amorphous InGaO_x (In/Ga = 3/1), O atom (bonded to 4 In; 2.96 Å from the defect) at an O vacancy (charge 0; the missing O was bonded to 3 In; nearest metals In at 1.7 Å, In at 2.0 Å, In at 2.1 Å, In at 3.7 Å and In at 3.7 Å) | LAK on r2SCAN geometries (remark: such values missed their lab check; a learned potential made the glass; the structure isn't a minimum in HSE06; it may ionize in a larger cell) | oxygen-17 quadrupolar coupling C_Q 3.02 MHz
amorphous InGaZnO4, O atom (bonded to 2 Ga and 1 Zn; to 1 In, 2 Ga and 1 Zn without the defect; 3.22 Å from the defect) at interstitial H (charge +1; as a hydroxyl; nearest metals In at 2.6 Å, In at 2.7 Å, Ga at 3.0 Å, Ga at 3.0 Å and Zn at 3.4 Å) | HSE06 on r2SCAN geometries (remark: such values missed their lab check; a learned potential made the glass) | oxygen-17 quadrupolar coupling C_Q 3.90 MHz
amorphous indium gallium zinc oxide with an atomic ratio of In:Ga:Zn = 2:1:1, O atom (bonded to 2 In and 1 Ga; 3.04 Å from the defect) at an O vacancy (charge 0; the missing O was bonded to 3 In and 1 Zn; nearest metals Zn at 1.7 Å, In at 1.8 Å, In at 2.2 Å, In at 2.6 Å and Zn at 3.5 Å) | DFT-r2SCAN (remark: such values missed their lab check; a learned potential made the glass) | oxygen-17 quadrupolar coupling C_Q 4.46 MHz | quadrupole asymmetry parameter η 0.52
amorphous In-Ga-Zn oxide (In:Ga:Zn = 4:2:3), O atom (bonded to 1 In and 2 Ga; 2.97 Å from the defect) at interstitial H (charge +1; as a hydroxyl; nearest metals Zn at 2.5 Å, Zn at 2.5 Å, In at 2.5 Å, Ga at 2.8 Å and Ga at 2.8 Å) | HSE06 on r2SCAN geometries (remark: such values missed their lab check; a learned potential made the glass) | oxygen-17 quadrupolar coupling C_Q 5.87 MHz
amorphous indium gallium zinc oxide with an atomic ratio of In:Ga:Zn = 1:1:2, O atom (bonded to 1 In and 2 Zn; 3.68 Å from the defect) at an O vacancy (charge 0; the missing O was bonded to 1 Ga and 2 Zn; nearest metals Ga at 1.5 Å, Zn at 1.6 Å, Zn at 2.0 Å, Zn at 3.5 Å and Zn at 3.6 Å) | HSE06 on r2SCAN geometries (remark: such values missed their lab check; a learned potential made the glass) | oxygen-17 quadrupolar coupling C_Q 2.70 MHz
In2O3 in the amorphous phase, O atom (bonded to 3 In at 2.06 to 2.17 Å), defect-free, melt-quenched sample 4 | r2SCAN with semicore states (remark: such values missed their lab check; a learned potential made the glass) | oxygen-17 quadrupolar coupling C_Q 3.66 MHz
amorphous indium gallium zinc oxide with an atomic ratio of In:Ga:Zn = 1:1:4, O atom (bonded to 1 Ga and 2 Zn; 3.79 Å from the defect) at interstitial H (charge -1; as a hydroxyl; nearest metals Zn at 2.4 Å, Zn at 2.5 Å, Ga at 2.5 Å, Ga at 2.8 Å and In at 3.2 Å) | LAK on r2SCAN geometries (remark: such values missed their lab check; a learned potential made the glass; it may ionize in a larger cell; metals trap two of the electrons, and in HSE06 such forms are almost never as stable as charge +1; includes a lasting rearrangement of the glass) | oxygen-17 quadrupolar coupling C_Q -3.75 MHz
amorphous indium gallium zinc oxide with an atomic ratio of In:Ga:Zn = 2:1:2, O atom (bonded to 2 In, 1 Ga and 1 Zn; 2.77 Å from the defect) at interstitial H (charge -1; as H on metal; nearest metals Zn at 1.7 Å, Zn at 1.7 Å, In at 2.7 Å, In at 3.2 Å and Zn at 3.4 Å) | DFT-r2SCAN (remark: such values missed their lab check; a learned potential made the glass; usually not the lowest form at this charge; the sign means little, as η is near 1) | oxygen-17 quadrupolar coupling C_Q -1.65 MHz | quadrupole asymmetry parameter η 0.91
amorphous indium gallium zinc oxide with an atomic ratio of In:Ga:Zn = 4:1:1, O atom (of a hydroxyl; neighbours In at 2.16 Å (which has 5 O), In at 2.18 Å (5 O); H at 0.982 Å; 0.98 Å from the defect) at an O vacancy holding two H (charge +2; as one H on metal and a hydroxyl; the missing O was bonded to 3 In and 1 Ga; nearest metals In at 2.2 Å, In at 2.2 Å, In at 2.3 Å, Ga at 2.4 Å and In at 3.1 Å) | LAK on r2SCAN geometries (remark: such values missed their lab check; a learned potential made the glass; the sign means little, as η is near 1) | oxygen-17 quadrupolar coupling C_Q 5.62 MHz | quadrupole asymmetry parameter η 0.97
amorphous InZnO_x (In/Zn = 1/2), O atom (bonded to 2 In and 2 Zn at 1.94 to 2.24 Å), defect-free, melt-quenched sample 1 | r2SCAN with semicore states (remark: such values missed their lab check; a learned potential made the glass) | oxygen-17 quadrupolar coupling C_Q 1.31 MHz